Simulation summary

crystal & space group & lab value & theory & remark & E_form [eV atom⁻¹] \\
\hline
MgCd3SeTe3 & P3m1, #156 & - & HSE06 & - & -0.7 \\
Hf3TiO8 & R-3m, #166 & - & AM05 & doubtful: it includes the strain energy of another functional's geometry & -3.4 \\
Mn3Si & Pm-3m, #221 & Mn3Si (Fm-3m): formation enthalpy = -0.295 eV/atom (298 K) & LDA & - & -0.2 \\
BaWO4 & Cmcm, #63 & BaWO4 (I41/a): formation enthalpy = -407 kcal/mol (298 K) & OFR2 & - & -2.6 \\
Mg5ZnSTe5 & P3m1 & - & r2SCAN-L & doubtful: it includes the strain energy of another functional's geometry & -1.0 \\
TaRu2RhAl2 & P4mm, #99 & - & PBEsol & - & -0.7 \\
Ti3Au2In & P4/mmm, #123 & - & HSE06 & doubtful & -0.4 \\
Sr2AuO2I & R-3m, #166 & - & r2SCAN & doubtful: two programs disagree under PBEsol & -2.1 \\
BaYPd4 & F-43m, #216 & - & MS2 & doubtful: it includes the strain energy of another functional's geometry & -0.6 \\
ZrSi4C5 & R3m & - & LAK & doubtful: it includes the strain energy of another functional's geometry & -0.1 \\
Zr2Pt3SSe9 & Cm, #8 & - & PET-OMat-S (machine-learned potential) & doubtful: it includes the strain energy of another functional's geometry & -0.7 \\
RhSb3Se3S5 & Cm & - & rSCAN & doubtful: it includes the strain energy of another functional's geometry & -0.3 \\
TaWIrRh5 & Amm2 & - & RPA@r2SCAN & - & -0.5 \\
CrFe5Cu2 & I4/mmm & - & PBEsol & doubtful & 0.1 \\
Ta4Pt5Pd & P4/mmm, #123 & - & HSE06 & - & -0.7 \\
Ti2MoCo6Al3 & P4/mmm & - & LDA & doubtful: it includes the strain energy of another functional's geometry & -0.5 \\